Simulation summary

formula, space group, case, functional, remark, result
MoSSe₃W, -, isolated sheet, PBE, doubtful, ionization energy 5.13 eV
AlC₄SiZr₆, P-6m2, -, MACE-MPA-0 (machine-learned potential), -, volume 15.6 Å³/atom
CN₂NbTi₂, P3m1, -, LDA (VWN), -, electronic DOS in a window of about ±0.2 eV centered on the Fermi energy 0.380 states/eV per atom
GaN₂Y, P4/mmm, -, PBE, without LO-TO splitting, highest phonon wavenumber at q = 0 (without LO–TO splitting) 528 cm⁻¹
CoGaTm, Pnma, -, PBE, -, formation energy per atom -0.50 eV per atom
B2 HfOs, -, -, PBEsol, doubtful, average electron speed at the Fermi level 6.962 10⁵ m/s
CaLiPb₂, F-43m, in the unit cell of LiCaIn₂, PBEsol, -, minimum optical phonon frequency ω_min at the Γ point (imaginary modes negative) 91.56 cm⁻¹
Fe₅HgO₈, I-4m2, -, PBE+U, -, net magnetic moment μ 0.29 μB per atom
purple plague (AuAl₂), Fm-3m, -1% strain applied along the [111] axis, optB88-vdW, -, minimum optical phonon frequency ω_min at the Γ point (imaginary modes negative) 208.8 cm⁻¹
In₂N₅Sc₂Y, Imm2, -1% strain applied along the [100] axis, PBE, -, orientationally averaged effective hole mass (harmonic average) 0.392 m0; strain-induced change in total energy 1.269 meV atom⁻¹; tension-positive uniaxial stress -3.057 GPa
Ba₂O₆SnTi, P4/mmm, P = 8 GPa, LAK, -, theoretical E_g^dir 3.564 eV
GaIn₂O₆Y, R3, -1% strain applied along the [1-100] axis, PBE, -, theoretical band gap E_g 2.03 eV
AsBiSe₂Te, -, isolated sheet, PBEsol, doubtful, ionization energy 5.77 eV
Mo₃S₃Se₅W, P3m1, -3.6% isotropic strain within the (0001) plane, PBE+D3(BJ), -, volume 17.7 Å³/atom
AlInPSb, P3m1, -1% isotropic strain within the (10-10) plane, PBE, -, electronic DOS in a window of about ±0.2 eV centered on the Fermi energy 0.079 states/eV per atom; strain-induced change in total energy 1.760 meV atom⁻¹; mean biaxial stress (tension positive) -1.019 GPa
wurtzite InSb, P63mc, +2.4% uniaxial strain along [11-20], PET-OMat-S (machine-learned potential), -, minimum optical phonon frequency ω_min at the Γ point (imaginary modes negative) 31.49 cm⁻¹